Calculated properties

* TiC (100) (Fm-3m) deposited on WC (10-10) (P-6m2): r²SCAN+rVV10 W_sep 3.15 J/m^2, minimum atom–atom distance between film and substrate 1.52 Å, work function difference (TiC minus WC) -0.885 eV
* WS2 (0001) (P63/mmc) deposited on CuInS2 (101) (I-42d): r²SCAN+rVV10 W_sep 0.227 J/m^2, minimum atom–atom distance between film and substrate 3.25 Å, interfacial dipole energy -0.0540 eV
* PbSe (110) (Fm-3m) deposited on TiO2 (101) (I41/amd): r²SCAN+rVV10 W_sep 0.411 J/m^2, minimum atom–atom distance between film and substrate 2.55 Å, interfacial dipole energy -0.530 eV
* InPO4 (010) (Cmcm) deposited on MgCN2 (01-12) (R-3m): r²SCAN+rVV10 W_sep 1.22 J/m^2, minimum atom–atom distance between film and substrate 1.99 Å, interfacial dipole energy 1.22 eV